Computed values

O3 on fluorinated α-Al2O3(0001), terminal F density 5.1 nm⁻², bridging F density 5.1 nm⁻², intact molecule, surface coverage 0.73 nm^-2 by HSE06-D3//r2SCAN+rVV10 (remark: not checked against measurements) => adsorption energy (negative if bound) -0.45 eV
non-crystalline In–Ga–Zn oxide with [In]:[Ga]:[Zn] = 2:1:1, Ga atom (bonded to 4 O; 3.12 Å from the defect) at interstitial H (charge -1; as H on metal; nearest metals In at 1.8 Å, In at 2.1 Å, In at 2.8 Å, Ga at 3.1 Å and In at 3.2 Å) by HSE06 on r2SCAN geometries (remark: such values missed their lab check; a learned potential made the glass; usually not the lowest form at this charge) => quadrupole coupling C_Q of ⁷¹Ga 16.3 MHz